First-principles data

According to r2SCAN+rVV10, an O atom (in C4H11OSi; bonded to C and Si; accepting an H bond from O) of the adsorbed product of the step O-H* + SiMe3(OEt) → O-SiMe2(OEt)* + CH4 on amorphous SiO₂ with a surface OH density of 4.1 nm⁻² (coverage 0.69 per nm²) (remark: one small patch, and a learned potential made the glass; the surface is metastable, as it has a lower form; the product may have lower forms) has a length of the O–C bond of 1.44 Å, a length of the O–Si bond of 1.66 Å, a length of the hydrogen bond accepted from oxygen, measured between H and the acceptor of 1.69 Å and a vertical position with respect to the top non-H surface atom prior to adsorption of 0.2 Å.
According to r2SCAN+rVV10, an O atom (bonded to C, and to Hf of the surface) of intact adsorbed CF3COOH on (1̄11)-oriented monoclinic HfO₂ after surface hydroxylation (2.3 × 10¹⁴ terminal and 2.3 × 10¹⁴ bridging OH groups/cm²) (coverage 0.76 per nm²) (remark: at best metastable, as a reacted form is lower; a bond of the surface opens) has a length of the O–C bond of 1.32 Å, a d(O–Hf_surf) of 2.07 Å and a vertical position with respect to the top non-H surface atom prior to adsorption of 0.3 Å.
According to r2SCAN+rVV10, an O atom (in C5O5W; bonded to C, and to 2 Mo of the surface) of the adsorbed product of the step W(CO)6 → W(CO)5* + CO* on clean Mo(110) (coverage 0.89 per nm²) (remark: the product may have lower forms) has a length of the O–C bond of 1.36 Å, a shortest O–Mo_surf bond distance of 2.12 Å, a max. O-Mo bond length (adsorbate-substrate) of 2.28 Å and a vertical position with respect to the top non-H surface atom prior to adsorption of 1.8 Å.